LDA run on La2AlSi2 in #71 finished: density of states within about 0.2 eV of the Fermi level = 0.696 states/eV per atom
SCAN run on ordered Sn0.5Ge0.5 in #186, +1% strain along [0001], no Poisson relaxation finished: density of states within about 0.2 eV of the Fermi level = 0.031 states/eV per atom, energy relative to the unstrained cell = 1.035 meV/atom, uniaxial stress, positive in tension = 1.192 GPa
PBEsol run on Sc4Sb2AsTe in #65, lattice parameters set to Sc4Bi2AsTe values finished: density of states within about 0.2 eV of the Fermi level = 0.365 states/eV per atom
r²SCAN run on Zr3VC4 in #65 finished: density of states within about 0.2 eV of the Fermi level = 0.330 states/eV per atom